Relaxed structures from a DFT study of the gas-phase oxidative addition IrCl(CO)3 + HI → IrHClI(CO)3

They can include metastable forms and fragments. Learned potentials proposed many of the starting structures.

A free molecule (3 C, 1 Cl, 1 H, 1 I, 1 Ir and 3 O atoms, singlet), relaxed in ωB97X-D3(BJ):
10
pbc="F F F"
Ir 0.196 0.013 0.015
C -1.241 -0.831 -0.908
O -2.097 -1.333 -1.456
C 0.305 -1.343 1.422
O 0.403 -2.089 2.26
C 0.32 1.525 -1.222
O 0.426 2.42 -1.898
Cl 2.013 1.028 1.124
H 1.293 -0.776 -0.834
I -1.617 1.387 1.497
